crystal & space group & case & method & remark & result & measured \\
\hline
tetragonal TiZr3O8 & I-42m, No. 121 & - & DFT-HSE06 & - & calculated smallest direct gap 5.20 eV & - \\
orthorhombic AgSbO3 (silver metaantimonate) & Pmma, No. 51 & - & DFT-r2SCAN & - & G 43 GPa; tensile modulus 118 GPa & - \\
Li6Hg3Al4SiS14 & P3 & - & DFT-r2SCAN & - & magnetic moment 0.00 Bohr magnetons per atom & - \\
triclinic Zr15Hf4ScLiO39 & P1, No. 1 & - & DFT-r2SCAN & - & magnetic moment 0.00 Bohr magnetons per atom & - \\
α-cristobalite silicon(IV) oxide & P41212, No. 92 & - & DFT-HSE06 & - & calculated band-gap energy 7.63 eV & SiO2 (phase not stated): band gap = 9.0 eV (300 K) \\
rhombohedral IrSc3O6 & R-3, No. 148 & - & DFT-r2SCAN & - & formation energy from the elements -3.03 eV atom⁻¹ & - \\
tetragonal Hg2Rh4Mg5 (0 0 1) & P4/mmm, No. 123 & - & RPBE & relaxed again to a c axis 8% longer than its try's & chlorine adsorption energy calculated with the RPBE functional -0.03 eV & - \\
AcNb2Te & P4/mmm & no spin & r2SCAN+rVV10 & - & formation energy from the elements -0.58 eV atom⁻¹ & - \\